First-principles data

formula	space group	case	functional	remark	result	measured
Cd2ZnSeTe2	P3m1	-	Stillinger-Weber (force field)	-	elastic constant C$_{44}$ 18.31 GPa	-
YScN$_{2}$	P4/mmm	-	WC	doubtful	elastic constant C$_{44}$ 140.2 GPa; Hill-averaged Poisson ratio 0.196; aggregate compressional wave velocity V$_{P}$ 8.366 km/s; polycrystalline transverse sound velocity 5.143 km/s; Debye characteristic temperature from elastic data 720.0 K	-
Co$_{3}$Cu$_{3}$Sn$_{2}$	R$\bar{3}$m	-	MACE-MPA-0 (machine-learned potential)	-	elastic constant C$_{44}$ 33.15 GPa	-
Fe$_{7}$Co$_{4}$Ni$_{3}$	P4mm	-	MACE-MPA-0 (machine-learned potential)	-	elastic constant C$_{44}$ 129.8 GPa	-
Mg$_{6}$Se$_{5}$Te	P3m1	-	SevenNet-0 (machine-learned potential)	-	elastic constant C$_{44}$ 14.78 GPa; Hill-averaged Poisson ratio 0.326; aggregate compressional wave velocity V$_{P}$ 4.460 km/s; polycrystalline transverse sound velocity 2.266 km/s; Debye characteristic temperature from elastic data 248.7 K	-
Cd$_{4}$Mg$_{2}$S$_{3}$Se$_{3}$	P3m1	-	PET-OMat-S (machine-learned potential)	-	elastic constant C$_{44}$ 14.88 GPa; Hill-averaged Poisson ratio 0.350; aggregate compressional wave velocity V$_{P}$ 4.065 km/s; polycrystalline transverse sound velocity 1.953 km/s; Debye characteristic temperature from elastic data 218.0 K	-
GdSeS	P4/nmm	-	MACE-MPA-0 (machine-learned potential)	-	elastic constant C$_{44}$ 37.42 GPa	-
cubic TaC	-	-	LAK	-	elastic constant C$_{44}$ 189.1 GPa; Hill-averaged Poisson ratio 0.220; aggregate compressional wave velocity V$_{P}$ 6.700 km/s; polycrystalline transverse sound velocity 4.015 km/s; Debye characteristic temperature from elastic data 588.6 K	C44 = 153 GPa (B1, single crystal, ultrasonics), Poisson's ratio = 0.24 (face centered cubic), Debye temperature = 616 K (calorimetric, per gram-atom basis, average or preferred value, low-temperature heat capacity)
ordered GeS$_{0.5}$Se$_{0.5}$	R$\bar{3}$m	-	PET-OMat-S (machine-learned potential)	-	elastic constant C$_{44}$ 50.66 GPa; Hill-averaged Poisson ratio 0.254; aggregate compressional wave velocity V$_{P}$ 4.553 km/s; polycrystalline transverse sound velocity 2.614 km/s; Debye characteristic temperature from elastic data 311.2 K	-
InGaAlAs3	P3m1	-	PET-MAD-S 1.6 (machine-learned potential)	-	elastic constant C$_{44}$ 30.43 GPa; Hill-averaged Poisson ratio 0.267; theoretical Vickers hardness (H$_{v}$, empirical model) 5.158 GPa; aggregate compressional wave velocity V$_{P}$ 4.683 km/s; polycrystalline transverse sound velocity 2.642 km/s; Debye characteristic temperature from elastic data 300.5 K	-
B2 RhAl	-	-	r2SCAN	-	elastic constant C$_{44}$ 116.8 GPa; Hill-averaged Poisson ratio 0.294; aggregate compressional wave velocity V$_{P}$ 6.540 km/s; polycrystalline transverse sound velocity 3.532 km/s; Debye characteristic temperature from elastic data 494.6 K	-
ordered In$_{0.75}$Ga$_{0.25}$Se	P3m1	-	MACE-MPA-0+D3(BJ) (machine-learned potential)	-	elastic constant C$_{44}$ 8.88 GPa	-
Sr$_{3}$HfSn$_{2}$O$_{9}$	P4/mmm	-	MACE-MPA-0 (machine-learned potential)	-	elastic constant C$_{44}$ 77.89 GPa; Hill-averaged Poisson ratio 0.246; aggregate compressional wave velocity V$_{P}$ 6.382 km/s; polycrystalline transverse sound velocity 3.702 km/s; Debye characteristic temperature from elastic data 508.0 K	-
ordered GaP$_{0.5}$As$_{0.5}$	P$\bar{4}$m2	-	GFN1-xTB (tight binding)	-	elastic constant C$_{44}$ 35.79 GPa; Hill-averaged Poisson ratio 0.298; theoretical Vickers hardness (H$_{v}$, empirical model) 4.456 GPa; aggregate compressional wave velocity V$_{P}$ 4.839 km/s; polycrystalline transverse sound velocity 2.595 km/s; Debye characteristic temperature from elastic data 302.3 K	-
In$_{2}$Mn$_{2}$N$_{3}$Cl$_{3}$	P$\bar{6}$m2	-	PET-OMat-S (machine-learned potential)	-	elastic constant C$_{44}$ 14.16 GPa	-
NaKNbSe$_{2}$	P3m1	-	PET-OMat-S (machine-learned potential)	-	elastic constant C$_{44}$ 2.89 GPa	-
TaTe4	P4/mcc	-	PBEsol	-	elastic constant C$_{44}$ 7.15 GPa	-
Pd$_{2}$Ga	P$\bar{6}$2m	-	PET-OMat-S (machine-learned potential)	-	elastic constant C$_{44}$ 59.24 GPa	-
PbSi3Ge4	P3m1	-	PET-OMAD-S (machine-learned potential)	-	elastic constant C$_{44}$ 26.85 GPa	-
GaBN2	P3m1	-	MACE-MPA-0 (machine-learned potential)	-	elastic constant C$_{44}$ 90.92 GPa; Hill-averaged Poisson ratio 0.298; theoretical Vickers hardness (H$_{v}$, empirical model) 16.50 GPa; aggregate compressional wave velocity V$_{P}$ 8.511 km/s; polycrystalline transverse sound velocity 4.568 km/s; Debye characteristic temperature from elastic data 741.0 K	-
LiAuGa$_{2}$	Fm$\bar{3}$m	with the lattice vectors of LiIrGa$_{2}$	r2SCAN	-	elastic constant C$_{44}$ 69.95 GPa; Hill-averaged Poisson ratio 0.433	-
B2 ScRu	-	-	PBE	-	elastic constant C$_{44}$ 43.98 GPa; Hill-averaged Poisson ratio 0.335; aggregate compressional wave velocity V$_{P}$ 5.436 km/s; polycrystalline transverse sound velocity 2.709 km/s; Debye characteristic temperature from elastic data 354.8 K	-
NaMgSb	P4/nmm	with the lattice vectors of NaMgBi	PET-MAD-S 1.6 (machine-learned potential)	-	elastic constant C$_{44}$ 11.99 GPa; Hill-averaged Poisson ratio 0.238; aggregate compressional wave velocity V$_{P}$ 3.646 km/s; polycrystalline transverse sound velocity 2.138 km/s; Debye characteristic temperature from elastic data 230.0 K	-
wurtzite GaSb	-	-	PBE	doubtful	elastic constant C$_{44}$ 23.42 GPa; Hill-averaged Poisson ratio 0.247; theoretical Vickers hardness (H$_{v}$, empirical model) 4.127 GPa; aggregate compressional wave velocity V$_{P}$ 3.917 km/s; polycrystalline transverse sound velocity 2.272 km/s; Debye characteristic temperature from elastic data 241.5 K	GaSb (F-43m): Knoop hardness = 450 kgf/mm², or 4.41 GPa (25 g load, orientation-dependent), longitudinal speed of sound = 4.26 km/s (298 K), transverse speed of sound = 2.52 km/s; GaSb (sphalerite, F-43m): Poisson's ratio = 0.3; GaSb (zincblende, F-43m): Debye temperature = 266.1 K (from elastic constants, referred to 0 K)